pristine (110) facet of Ta, ordered monolayer of the carboxylic acid C12H24O2 (R-COOH → RCOO* + ½ H2, R = undecyl), 4.35 molecules per nm², 1 per cell by r2SCAN+rVV10 on rev-vdW-DF2 geometries (remark: not checked against measurements; a carboxylate has bent over, and binds through its carbon too) → ΔE_rxn per molecule (vs uncoated surface + gas, negative if favourable) -4.54 eV
bare rutile SnO2(110), ordered monolayer of the carboxylic acid C13H10O2 (R-COOH → RCOO* + H*, R = biphenyl-4-yl, H* on a surface anion), 4.66 molecules per nm², 2 per cell by r2SCAN+rVV10 on rev-vdW-DF2 geometries (remark: not checked against measurements; sensitive to the slab's thickness; not every molecule is bonded to the surface; protons moved, so the layer isn't quite the equation's product) → ΔE_rxn per molecule (vs uncoated surface + gas, negative if favourable) -2.77 eV